First-principles data

Task: estimate the transition-state theory on rev-vdW-DF2//r2SCAN+rVV10 (no better than guessing on published processes) result for the initial uptake of Mo(CO)6 after the inhibitor trimethylamine (100 Pa; a layer with a one-molecule gap in each cell wherever it stays) on adsorbate-free W(110) against non-crystalline Si3N4 with 4.3 NH2 and 4.3 NH per square nanometre (precursor partial pressure 10 Pa) (remark: this method missed its lab check on sticking probabilities; first steps on ideal surfaces, not a film's selectivity; one patch of a glass that a learned potential made; the slab has a lower form; this approach missed its lab check on selectivity; uptake on W(110) may be too high).
Answer: orders of magnitude by which uptake on W(110) is faster than on Si3N4 at 150 °C 13.2, orders of magnitude by which uptake on W(110) is faster than on Si3N4 at 250 °C 11.5 and orders of magnitude by which uptake on W(110) is faster than on Si3N4 at 350 °C 10.3